YPdIn3 (space group Pnma) was studied in r²SCAN, where its mean Bader charge (Y) equals 1.59 e, its mean Bader charge (Pd) equals -1.06 e and its mean Bader charge (In) equals -0.18 e.
C6H6CuN2O4 (space group C2/c) was studied in r²SCAN+rVV10, where its mean Bader charge (Cu) equals 1.24 e, its mean Bader charge (C) equals 0.93 e, its mean Bader charge (O) equals -1.25 e, its mean Bader charge (N) equals -1.29 e and its mean Bader charge (H) equals 0.13 e.
Within r²SCAN+rVV10, La8As3NTe4 (space group R-3m) is found to have a mean Bader charge (La) of 1.57 e, a mean Bader charge (As) of -1.80 e, a mean Bader charge (N) of -1.89 e and a mean Bader charge (Te) of -1.33 e.
Within r²SCAN, Ni2AuSe3 (space group P-3m1) is found to have a mean Bader charge (Ni) of 0.44 e, a mean Bader charge (Au) of -0.04 e and a mean Bader charge (Se) of -0.28 e.
Hg7P6Br4 (space group P21/c) was studied in r²SCAN, where its mean Bader charge (Hg) equals 0.39 e, its mean Bader charge (P) equals -0.06 e and its mean Bader charge (Br) equals -0.60 e.
Cs2NaCaF6 (space group Fm-3m) was studied in r²SCAN, where its mean Bader charge (Cs) equals 0.92 e, its mean Bader charge (Na) equals 0.90 e, its mean Bader charge (Ca) equals 1.65 e and its mean Bader charge (F) equals -0.73 e.
ScRhZn4 (space group F-43m) was studied in r²SCAN, where its mean Bader charge (Sc) equals 1.59 e, its mean Bader charge (Rh) equals -0.94 e and its mean Bader charge (Zn) equals -0.16 e.
SrAgTe2Se4 (space group I-42m) was studied in r²SCAN+rVV10, where its mean Bader charge (Ag) equals 0.30 e, its mean Bader charge (Sr) equals 1.55 e, its mean Bader charge (Te) equals 0.44 e and its mean Bader charge (Se) equals -0.68 e.
NaTl-type NaIn was studied in r²SCAN, where its mean Bader charge (Na) equals 0.78 e and its mean Bader charge (In) equals -0.78 e.
K2Sc2Bi2S (space group I4/mmm) was studied in r²SCAN+rVV10, where its mean Bader charge (K) equals 0.75 e, its mean Bader charge (Sc) equals 1.60 e, its mean Bader charge (Bi) equals -1.60 e and its mean Bader charge (S) equals -1.51 e.
Within r²SCAN, GdRhTe (space group F-43m) is found to have a mean Bader charge (Gd) of 1.53 e, a mean Bader charge (Rh) of -0.89 e and a mean Bader charge (Te) of -0.64 e.
Ca2TaPt3Ge4 (space group P-4m2) was studied in r²SCAN, where its mean Bader charge (Ca) equals 1.45 e, its mean Bader charge (Ta) equals 1.19 e, its mean Bader charge (Pt) equals -1.30 e and its mean Bader charge (Ge) equals -0.04 e.
Y3Mg3PtCuAu (space group P-6) was studied in r²SCAN, where its mean Bader charge (Y) equals 1.61 e, its mean Bader charge (Mg) equals 1.32 e, its mean Bader charge (Pt) equals -3.10 e, its mean Bader charge (Cu) equals -3.05 e and its mean Bader charge (Au) equals -2.64 e.
YPt2Ag (space group P4/mmm) was studied in r²SCAN, where its mean Bader charge (Y) equals 1.80 e, its mean Bader charge (Pt) equals -0.87 e and its mean Bader charge (Ag) equals -0.06 e.
YGa2Al (space group Pnma) was studied in r²SCAN, where its mean Bader charge (Y) equals 1.61 e, its mean Bader charge (Ga) equals -1.36 e and its mean Bader charge (Al) equals 1.12 e.
Within r²SCAN+rVV10, C15H10Cl2N2O2 (space group P-1) is found to have a mean Bader charge (C) of 0.19 e, a mean Bader charge (H) of 0.13 e, a mean Bader charge (O) of -1.18 e, a mean Bader charge (N) of -0.69 e and a mean Bader charge (Cl) of -0.23 e.